Computed values

When ZrGeTe (space group P4/nmm) is calculated with phonons alone in PBEsol, at 300 K, the electron mean free path at room temperature is 11.2 nm.
We ran phonons alone in r2SCAN, at 300 K on LaMg4Ag2 (space group P42/mnm) and found that its electron mean free path at room temperature is 9.1 nm and its ρph(300 K) from r2SCAN with any SOC correction is 26.67 μΩ-cm.
When ScPdZn (space group Cmcm) is calculated with phonons alone in PBEsol, at 300 K, the electron mean free path at room temperature is 7.9 nm.
We ran phonons alone in PBEsol, at 300 K on ordered Ta0.5Nb0.5C (space group R-3m) and found that its electron mean free path at room temperature is 4.6 nm.
When Sr2CuGa (space group R3m) is calculated with phonons alone in PBEsol, at 300 K, the electron mean free path at room temperature is 7.5 nm.
We ran the Boltzmann equation for a metal (on r2SCAN's electron-phonon coupling, with PBEsol's spin-orbit correction) on RhSn2 (space group I4/mcm) and found that its electron mean free path at room temperature is 9.4 nm, its intrinsic (phonon-limited) resistivity ρ at room temperature is 19.18 μΩ-cm, its r2SCAN square-wire resistivity ρ (w = 8 nm, T = 300 K, any SOC correction included) is 35.9 μΩ-cm, its electron transport relaxation time τtr at room temperature (Drude model, r2SCAN, incl. any SOC correction) is 10.7 fs, its resistivity along the most resistive direction divided by that along the least resistive (r²SCAN, any spin-orbit correction included) is 1.89 and its phonon-limited resistivity at room temperature along the most conductive direction (r2SCAN, with any spin-orbit correction) is 16.16 μΩ-cm.
When ScZr2Te4 (space group C2/m) is calculated with phonons alone in PBEsol, at 300 K, the electron mean free path at room temperature is 3.0 nm.
We ran phonons alone in PBEsol, at 300 K on Y5Ti3N8 (space group R-3m) and found that its electron mean free path at room temperature is 4.9 nm.
When LaCdGa (space group C2/m) is calculated with phonons alone in PBEsol, at 300 K, the electron mean free path at room temperature is 5.0 nm.
When CaPdAl3 (space group I4mm) is calculated with phonons alone in r2SCAN, at 300 K, the electron mean free path at room temperature is 10.4 nm and the intrinsic (phonon-limited) resistivity ρ at room temperature is 11.59 μΩ-cm.
When Zr2BC (space group Cmcm) is calculated with phonons alone in r2SCAN, at 300 K, the electron mean free path at room temperature is 6.7 nm and the intrinsic (phonon-limited) resistivity ρ at room temperature is 27.33 μΩ-cm.
When Zr4Zn2O (space group C2/m) is calculated with phonons alone in PBEsol, at 300 K, the electron mean free path at room temperature is 1.8 nm.
When Th3P4-type La3S4 is calculated with phonons alone in r2SCAN, at 300 K, the electron mean free path at room temperature is 0.8 nm and the intrinsic (phonon-limited) resistivity ρ at room temperature is 356.55 μΩ-cm. In experiments on it, the resistivity is 350 μΩ cm (cubic, 300 K).
We ran phonons alone in PBEsol, at 300 K on Ca2AlSi3 (space group Imm2) and found that its electron mean free path at room temperature is 5.4 nm.
When Sc5Zr3N8 (space group R-3m) is calculated with phonons alone in PBEsol, at 300 K, the electron mean free path at room temperature is 12.2 nm.
When Sc6Se2S (space group P21/c) is calculated with phonons alone in PBEsol, at 300 K, the electron mean free path at room temperature is 2.2 nm.